Calculated properties

| Crystal | Case | Functional | Remark | Position of the vertical -1 → -2 level above the top of the valence band of Al0.25Ga0.75N [eV] | Reorganization energy in the final charge state, q = -1 → -2 [eV] | Position of the vertical -2 → -1 level above the top of the valence band of Al0.25Ga0.75N [eV] | Reorganization energy in the final charge state, q = -2 → -1 [eV] | Total mass-weighted displacement, -1/-2 [amu^½ Å] |
|---|---|---|---|---|---|---|---|---|
| Al vacancy in the near-interface region of SiO2 on polar-face Al0.25Ga0.75N | 5.8 Å deep in Al0.25Ga0.75N, measured from interface 1 (metal-polar (0001) face of Al0.25Ga0.75N against SiO2), 4 N neighbours | HSE06 | one site in one model; not converged with the cell's size; this method missed its lab check; includes rebonding | 2.62 | 0.75 | 1.32 | 0.56 | 12.5 |